First-principles data

CaHgI2 (space group R-3m), (11-20) facet, film thickness 11.0 Å
functional: HSE
surface formation energy: 0.17 J/m²

Ta5Mn4Fe (space group P4/mmm)
functional: HISS
magnetization M: 0.10 μB per atom

Ca2Pt3CuAl4 (space group P-4m2), neutral Ca-on-Pt antisite defect (Ca_Pt) (4-fold site), 30-atom supercell, referenced to the pure elements
functional: HSE
remark: doubtful: it includes the strain energy of another functional's geometry
E_form: 4.08 eV

BaSr2IrO6 (space group C2/m)
functional: r²SCAN
remark: doubtful: two programs disagree under PBEsol
energy relative to the composition-weighted average of Ba3IrO6 and Sr3IrO6 in their C2/m forms: 62.04 meV atom⁻¹

FeNi6 (space group R-3), (10-11) surface, 4.1 Å film
functional: r2SCAN+rVV10
N(E) within ~0.2 eV of E_F: 0.786 states/eV per atom
maximum site-projected spin moment: 3.139 Bohr magnetons

Ca4InSb (space group P4/mmm), neutral Sb-on-Ca antisite defect (Sb_Ca), 24-atom supercell, referenced to the pure elements
functional: GGA-PBEsol
E_form: 0.39 eV

Ca3Mg2In2 (space group Immm), (1 0 0) facet, film thickness 9.3 Å
functional: HSE
calculated band gap: 0.00 eV

Sc4PdCu2Ga (space group R-3m), (10-10) surface, 5.3 Å film
functional: r²SCAN
N(E) within ~0.2 eV of E_F: 0.866 states/eV per atom

W4AlSe8 (space group F-43m), (0 0 1) facet, film thickness 5.1 Å
functional: HSE03
electron work function: 4.48 eV

TaRuP (space group Pnma), neutral P-on-Ru antisite, 24-atom cell
functional: HSE
N(E) within ~0.4 eV of E_F: 0.306 states/eV per atom

Cd2Zn3S3Se2 (space group Imm2), neutral Se vacancy (next to 4 Zn), 30-atom cell
functional: GGA-PBEsol
average displacement of first-nearest-neighbor atoms away from the defect site: -0.291 Å
displacement d_max of the most displaced host atom: 0.771 Å

CdHg2Zn2Se5 (space group R3m)
functional: r²SCAN
calculated direct band gap: 0.290 eV